With DFT (r2SCAN), we obtain for a Ga atom (bonded to 4 O at 1.80 to 1.86 Å) (the lower in coupling of 2 such) in amorphous 2:3:1 indium-gallium-zinc oxide (pristine structure from quench run 7) (remark: such values missed their lab check; a learned potential made the glass) a ⁷¹Ga quadrupolar coupling constant C_Q of -8.9 MHz and an EFG asymmetry parameter η of 0.49. Calculations on a Ga atom (bonded to 5 O; 3.57 Å from the defect) at an O vacancy with one H 3.0 Å away (charge -1; as H on metal; the missing O was bonded to 3 Ga; the metals nearest to the vacant site are Ga at 1.5 Å, Ga at 1.8 Å, Ga at 2.3 Å, Ga at 3.2 Å and Ga at 3.5 Å) in Ga2O3 in the amorphous state with DFT (r2SCAN) (remark: such values missed their lab check; a learned potential made the glass; metals trap two of the electrons) yield a ⁷¹Ga quadrupolar coupling constant C_Q of -10.5 MHz and an EFG asymmetry parameter η of 0.81. Calculations on a Ga atom (bonded to 4 O; 2.62 Å from the defect) at interstitial H (charge -1; as H on metal; nearest metals In at 1.8 Å, Ga at 1.9 Å, Ga at 2.6 Å, In at 2.7 Å and Ga at 3.2 Å) in a-InGaO (In:Ga = 1:2) with HSE06 on r2SCAN geometries (remark: such values missed their lab check; a learned potential made the glass; usually not the lowest form at this charge) yield a ⁷¹Ga quadrupolar coupling constant C_Q of 22.3 MHz. Calculations on a Ga atom (bonded to 4 O; 3.49 Å from the defect) at an O vacancy holding one H (charge +1; as H on metal; the missing O was bonded to 2 Ga and 1 Zn; nearest metals Ga at 1.6 Å, Ga at 2.0 Å, Zn at 2.5 Å, Zn at 3.1 Å and Zn at 3.3 Å) in a-GaZnO (Ga:Zn = 1:1) with DFT (r2SCAN) (remark: such values missed their lab check; a learned potential made the glass) yield a ⁷¹Ga quadrupolar coupling constant C_Q of -13.1 MHz and an EFG asymmetry parameter η of 0.36. Calculations on a Ga atom (bonded to 4 O; 3.07 Å from the defect) (the higher in coupling of 2 such) at an O vacancy (charge +2; the missing O was bonded to 2 Ga and 1 Zn; nearest metals Ga at 1.8 Å, Zn at 2.3 Å, Ga at 2.4 Å, Ga at 3.1 Å and Ga at 3.1 Å) in a-GaZnO (Ga:Zn = 2:1) with LAK on r2SCAN geometries (remark: such values missed their lab check; a learned potential made the glass; the sign means little, as η is near 1) yield a ⁷¹Ga quadrupolar coupling constant C_Q of 8.3 MHz. With DFT (r2SCAN), we obtain for a Ga atom (bonded to 6 O at 1.86 to 2.21 Å) in amorphous In-Ga oxide (In:Ga = 1:1) (defect-free, quenched sample 6) (remark: such values missed their lab check; a learned potential made the glass) a ⁷¹Ga quadrupolar coupling constant C_Q of -22.0 MHz and an EFG asymmetry parameter η of 0.28. With LAK on r2SCAN geometries, we obtain for a Ga atom (bonded to 4 O; 3.43 Å from the defect) at an O vacancy with one H 3.3 Å away (charge -1; as H on metal; the missing O was bonded to 2 Ga and 1 Zn; the metals nearest to the vacant site are In at 1.5 Å, Ga at 1.8 Å, Zn at 2.1 Å, In at 3.2 Å and Ga at 3.3 Å) in amorphous 1:2:1 indium-gallium-zinc oxide (remark: such values missed their lab check; a learned potential made the glass; metals trap two of the electrons, and in HSE06 such forms are almost never as stable as charge +1) a ⁷¹Ga quadrupolar coupling constant C_Q of -19.6 MHz. Calculations on a Ga atom (bonded to 4 O; 2.57 Å from the defect) at interstitial H (charge -1; as H on metal; nearest metals In at 1.9 Å, In at 2.1 Å, Ga at 2.3 Å, Ga at 2.6 Å and In at 2.8 Å) in amorphous 10:1:1 indium-gallium-zinc oxide with HSE06 on r2SCAN geometries (remark: such values missed their lab check; a learned potential made the glass; usually not the lowest form at this charge) yield a ⁷¹Ga quadrupolar coupling constant C_Q of 17.6 MHz. With DFT (r2SCAN), we obtain for a Ga atom (bonded to 4 O; 3.94 Å from the defect) at an O vacancy (charge +2; the missing O was bonded to 3 Ga; nearest metals Ga at 1.9 Å, Ga at 2.2 Å, Ga at 2.3 Å, Ga at 3.0 Å and Ga at 3.5 Å) in a-GaZnO (Ga:Zn = 5:1) (remark: such values missed their lab check; a learned potential made the glass; the sign means little, as η is near 1) a ⁷¹Ga quadrupolar coupling constant C_Q of 16.6 MHz and an EFG asymmetry parameter η of 0.99. With DFT (r2SCAN), we obtain for a Ga atom (bonded to 4 O; 2.93 Å from the defect) at an O vacancy holding two H (charge +2; as one H on metal and a hydroxyl; the missing O was bonded to 1 In, 1 Ga and 2 Zn; nearest metals Zn at 1.9 Å, Zn at 2.0 Å, Ga at 2.2 Å, In at 2.4 Å and Ga at 3.5 Å) in amorphous In-Ga-Zn oxide (In:Ga:Zn = 1:4:1) (remark: such values missed their lab check; a learned potential made the glass; the structure isn't a minimum in HSE06) a ⁷¹Ga quadrupolar coupling constant C_Q of 19.2 MHz and an EFG asymmetry parameter η of 0.58. With LAK on r2SCAN geometries, we obtain for a Ga atom (bonded to 5 O; 2.99 Å from the defect) at interstitial H (charge -1; as H on metal; nearest metals Ga at 1.6 Å, In at 2.1 Å, Ga at 3.0 Å, Ga at 3.0 Å and Ga at 3.3 Å) in a-InGaO (In:Ga = 1:5) (remark: such values missed their lab check; a learned potential made the glass; usually not the lowest form at this charge) a ⁷¹Ga quadrupolar coupling constant C_Q of 12.2 MHz. Calculations on a Ga atom (bonded to 4 O; 3.03 Å from the defect) at an O vacancy holding two H (charge 0; as two H on metals; the missing O was bonded to 4 In; nearest metals In at 2.1 Å, In at 2.2 Å, In at 2.5 Å, In at 2.5 Å and Ga at 3.6 Å) in amorphous 3:1:2 indium-gallium-zinc oxide with LAK on r2SCAN geometries (remark: such values missed their lab check; a learned potential made the glass) yield a ⁷¹Ga quadrupolar coupling constant C_Q of 9.9 MHz.